{"formula": "L21 Co2GaMn", "case": "tungsten incorporated on the manganese sublattice (W_Mn), site fraction 1/8", "xc": "PET-OMat-S (machine-learned potential)", "substitution energy [eV]": 0.18}